Within HSE06 (relaxed in HSE06), hydrogen interstitial (H_i) in amorphous In-Sc oxide with In:Sc = 5:1 (Fermi level at the conduction band minimum (CBM), statistics over 11 possible electron trap sites) (remark: a learned potential made the glass; not checked against measurements) is found to have a percentage of sites favoring the +1 charge state energetically of 100 %.